Calculated properties

compound, case, functional, remark, result
CH2CO adsorbed on Ir(111) precovered with 15.5 Zn per nm², 1.03 nm² cell, RPBE//rev-vdW-DF2, the same calculation in rev-vdW-DF2 missed its lab check on clean surfaces, adsorption energy (negative if bound) 0.56 eV; change in adsorption energy from the clean surface (positive if weaker) 1.43 eV
gas-phase dissociative ionization e⁻ + SbH2(OiPr) → SbH2 + OiPr⁺ (rearranged) + 2 e⁻, -, PBE0-D3(BJ)//ωB97X-D3(BJ), not checked against measurements, thermochemical threshold energy at 0 K 8.26 eV